Within ωB97M-V/SMD//B3LYP-D4 with 12 explicit outer waters, the loss of H⁺ from C₇H₆O₂ to give C₇H₅O₂⁻ in water (ligand, in any protonation state: benzoate) (remark: the method's mean absolute error on like measurements is 1.1 log units) is found to have a pKa at 25 °C of 3.9 and a standard Gibbs energy of reaction at 25 °C of 22.2 kJ/mol.
Within r2SCAN-D4/SMD//B3LYP-D4 with no outer waters and a literature proton hydration energy, [CuF(H₂O)₅]⁺ = [CuF(OH)(H₂O)₃] + H₂O + H⁺ (aqueous) (remark: the same calculation in ωB97M-V/SMD missed its lab check; the method's mean absolute error on like measurements is 4.0 log units) is found to have a pKa at 25 °C of 6.4.
the acid-base equilibrium [Ge(HPO₄)(OH)₃]⁻ + H₂O ⇌ H⁺ + [Ge(HPO₄)(OH)₄]²⁻ in water (ligand, in any protonation state: phosphate) was studied in r2SCAN-D4/SMD//B3LYP-D4 with 12 explicit outer waters (remark: the same calculation in ωB97M-V/SMD missed its lab check; the method's mean absolute error on like measurements is 2.6 log units), where its pKa at 25 °C equals 4.4.
Within DLPNO-CCSD(T)/CBS//B3LYP-D4 plus ωB97M-V/SMD solvation with no outer waters and a literature proton hydration energy, the aqueous equilibrium C2H8O7P2 ⇌ C2H7O7P2⁻ + H⁺ (ligand, in any protonation state: 1-hydroxyethane-1,1-diphosphonate) (remark: the same calculation in ωB97M-V/SMD missed its lab check; the method's mean absolute error on like measurements is 3.2 log units) is found to have a pKa at 25 °C of -2.0.
Within DLPNO-CCSD(T)/CBS//B3LYP-D4 plus ωB97M-V/SMD solvation with no outer waters and a literature proton hydration energy, the formation of [TiO(OH)₃]⁻ from [Ti(OH)₄(H₂O)₂] in aqueous solution with release of 2 H₂O and one H⁺ (remark: the same calculation in ωB97M-V/SMD missed its lab check; the method's mean absolute error on like measurements is 4.4 log units) is found to have a pKa at 25 °C of -1.5.
C₂H₈NO⁺ = C₂H₇NO + H⁺ in aqueous solution (ligand, in any protonation state: ethanolamine) was studied in r2SCAN-D4/SMD//B3LYP-D4 with no outer waters and a literature proton hydration energy (remark: the same calculation in ωB97M-V/SMD missed its lab check; the method's mean absolute error on like measurements is 3.4 log units), where its pKa at 25 °C equals 9.3.
the reaction [InCl₃(H₂O)₃](aq) ⇌ [InCl₃(OH)(H₂O)₂]⁻(aq) + H⁺(aq) was studied in ωB97M-V/SMD//B3LYP-D4 with 12 explicit outer waters plus a DLPNO-CCSD(T) correction found without them (remark: the same calculation in ωB97M-V/SMD missed its lab check; the method's mean absolute error on like measurements is 1.9 log units), where its pKa at 25 °C equals 4.9.
the aqueous-phase deprotonation [Ga(C₂HO₄)(H₂O)₅]²⁺ → [Ga(C₂O₄)(H₂O)₄]⁺ + H⁺ + H₂O (ligand, in any protonation state: oxalate) was studied in r2SCAN-D4/SMD//B3LYP-D4 with no outer waters and a literature proton hydration energy (remark: the same calculation in ωB97M-V/SMD missed its lab check; the method's mean absolute error on like measurements is 4.0 log units), where its pKa at 25 °C equals -7.2.
the acid-base equilibrium [Si(C₂O₄)(OH)₃]⁻ + H₂O ⇌ H⁺ + [Si(C₂O₄)(OH)₄]²⁻ in water (ligand, in any protonation state: oxalate) was studied in DLPNO-CCSD(T)/CBS//B3LYP-D4 plus ωB97M-V/SMD solvation with no outer waters and a literature proton hydration energy (remark: the same calculation in ωB97M-V/SMD missed its lab check; the method's mean absolute error on like measurements is 4.4 log units), where its pKa at 25 °C equals 15.9.
the aqueous equilibrium [BiCl(H2O)7]²⁺ ⇌ [BiCl(OH)(H2O)4]⁺ + 2 H2O + H⁺ was studied in ωB97M-V/SMD//B3LYP-D4 with 12 explicit outer waters (remark: this method missed its lab check; the method's mean absolute error on like measurements is 1.6 log units), where its pKa at 25 °C equals 2.2 and its standard Gibbs energy of reaction at 25 °C equals 12.3 kJ/mol.
the loss of H⁺ from [SbF(OH)₅]⁻ to give [SbOF(OH)₄]²⁻ in aqueous solution was studied in DLPNO-CCSD(T)/CBS//B3LYP-D4 plus ωB97M-V/SMD solvation with no outer waters and a literature proton hydration energy (remark: the same calculation in ωB97M-V/SMD missed its lab check; the method's mean absolute error on like measurements is 4.4 log units), where its pKa at 25 °C equals 21.7.
Within LC-ωPBE-D3(BJ)/SMD//B3LYP-D4 with no outer waters and a literature proton hydration energy, the reaction [Cu(NH₂OH)(H₂O)₃]⁺ ⇌ [Cu(NH₂OH)(OH)] + 2 H₂O + H⁺ in aqueous solution (ligand, in any protonation state: hydroxylamine) (remark: the same calculation in ωB97M-V/SMD missed its lab check; the method's mean absolute error on like measurements is 4.1 log units) is found to have a pKa at 25 °C of 6.5.
the aqueous equilibrium C2H2O4 ⇌ C2HO4⁻ + H⁺ (ligand, in any protonation state: oxalate) was studied in r2SCAN-D4/SMD//B3LYP-D4 with no outer waters and a literature proton hydration energy (remark: the same calculation in ωB97M-V/SMD missed its lab check; the method's mean absolute error on like measurements is 3.4 log units), where its pKa at 25 °C equals -0.6.
the loss of H⁺ from [MoO₂Cl₂(OH)(H₂O)]⁻ to give [MoO₃Cl₂(H₂O)]²⁻ in aqueous solution was studied in r2SCAN-D4/SMD//B3LYP-D4 with 12 explicit outer waters (remark: the same calculation in ωB97M-V/SMD missed its lab check; the method's mean absolute error on like measurements is 2.6 log units), where its pKa at 25 °C equals 0.2.
Within PBE0-D3(BJ)/SMD//B3LYP-D4 with 12 explicit outer waters, the aqueous equilibrium [CoCl2(H2O)4]⁺ ⇌ [CoCl2(OH)(H2O)3] + H⁺ (remark: the same calculation in ωB97M-V/SMD missed its lab check; the method's mean absolute error on like measurements is 2.2 log units; a species often fell apart among outer waters) is found to have a pKa at 25 °C of 5.6.
C₆H₁₉N₄⁺ = C₆H₁₈N₄ + H⁺ in aqueous solution (ligand, in any protonation state: triethylenetetramine) was studied in ωB97M-V/C-PCM//B3LYP-D4 with no outer waters and a literature proton hydration energy (remark: the same calculation in ωB97M-V/SMD missed its lab check), where its pKa at 25 °C equals 9.8.